Simulation summary

According to r2SCAN on r2SCAN+rVV10 geometries, a C atom (in a molecule with no bond to the surface; bonded to H, C and N; C-C 1.37 Å, C-N 1.37 Å) of intact adsorbed imidazole on Si(100)-(2×1), with one OH and one H on each dimer, and every OH on the same side of the row (coverage 0.85 per nm²) (remark: the surface is metastable, as it has a lower form) has a C Bader charge (ground state) of 0.33 e, a Bader atomic charge q(C) in the core-hole final state, hole charge counted of -0.74 e and a number of electrons gained by the adsorbate on core-hole formation from Bader analysis, which overestimates the charge transfer of 0.09. According to DFT-PBEsol, the band of the O-H stretch of hydrogen-bonded OH bonded to two Al (one mode per cell) at the reacting site after the step O-H* + HfCl4 → O-HfCl3* + HCl on α-Al2O3(0001) (hydroxylated, bridging OH: 15.3 nm⁻²) (cell covering 1.4 square nanometres) (remark: the product may have lower forms) has a mean length of the bonds involved in the stretch of 0.979 Å. According to DFT (LDA), co-substituted layered hexagonal Al0.67Sc0.33N (no buckling allowed) with Zn at a cation fraction of 2.08% and O at an anion fraction of 2.08% (unstressed, disorder represented by a single Al31Sc16ZnN47O quasirandom cell) (remark: not checked against measurements) has a unit-cell parameter a of 3.406 Å and a unit-cell dimension along the c axis of 4.242 Å. According to DFT (LDA), SrTiO3 in the perovskite structure with 1 Bi and 1 Sc substituting for Sr and Ti, respectively, per 8 f.u. (one quasi-random cell, stress-free, space group R3, pseudocubic axes a ≤ b ≤ c) (remark: the same calculation in r2SCAN+rVV10 missed its lab check; the cell is polar, so this may be a frozen ferroelectric's response; omits the quantum motion that keeps real SrTiO3 non-polar) has a soft-mode frequency ω_s in the a direction of 55 cm⁻¹, a frequency of the soft mode polarized along b of 55 cm⁻¹, a wavenumber of the soft transverse optical phonon polarised along c of 55 cm⁻¹, a fraction of the a-axis ionic permittivity due to the soft mode of 0.13, a Δε_soft/ε_ion along b of 0.13 and a soft-mode share of the c-axis lattice permittivity of 0.13. According to hybrid DFT (HSE06), a Si substitutional complexed with an interstitial H atom in α-germanium (at the measured lattice, charge 0, spin 1/2, about C3v symmetry, nucleus: Ge with 4 Ge at 2.43 to 2.45 Å, 3.71 Å from the atom with the most spin, mean of 3 alike) (remark: this charge is never the stable one; probably depends on the cell's size; the isotropic part lacks core polarization) has a ⁷³Ge principal hyperfine coupling constant of smallest magnitude of -14.5 MHz, an intermediate-magnitude principal value of the ⁷³Ge hyperfine tensor of -15.3 MHz and a largest-magnitude principal value of the ⁷³Ge hyperfine tensor of -16.0 MHz. At the TASK level, interstitial H near the SiO2/Si0.75Ge0.25(110) interface, with the Si0.75Ge0.25 strained to Si (9.4 Å inside Si0.75Ge0.25 from interface 2, neighbours 1 Ge + 1 Si (charge +1) and 1 Si (charge -1)) (remark: one site in one model; a metastable level in HSE06; includes a wider rearrangement of the stack; the same calculation in HSE06 missed its lab check) shows a thermodynamic charge-state transition energy (+1/0) from the valence band top of Si0.75Ge0.25 of 0.50 eV. At the r2SCAN+rVV10 level, the reaction O(surface) + H2S(g) → S(surface) + H2O(g) on initially bare rutile SnO2(110), after replacing 3.1 O per nm² by S (simulation cell with a 1.29 nm² cross-section parallel to the surface) (remark: not checked against measurements; sensitive to the slab's thickness) shows a mean ΔE_rxn from zero up to this coverage of -0.55 eV and an average reaction energy from 2.3 per nm² to this coverage of -0.31 eV. At the optB88-vdW//rev-vdW-DF2 level, the elementary step Al(CH2CHCH2)I2* + * → Al(CH2CHCH2)I* + I* on NiAl(100) with Al termination (remark: this method puts whole depositions too far uphill) shows a reaction energy relative to isolated adsorbed species, without coadsorbate interactions of -0.15 eV.